{"formula": "surface-hydroxylated anatase TiO2(001) (4.7 OH_t/nm²)", "case": "surface Ti atom (bonded to 5 O, and to O of the adsorbate; 1.6 Å below the adsorbate-free surface's top heavy atom) beside intact adsorbed BuOH, coverage 0.78 per nm²", "xc": "r2SCAN+rVV10", "remark": "the real surface's full reconstruction is left out", "shortest bond length Ti-O [Å]": 1.82, "longest bond length Ti-O [Å]": 1.99, "bond length Ti-O (to the adsorbate) [Å]": 2.16}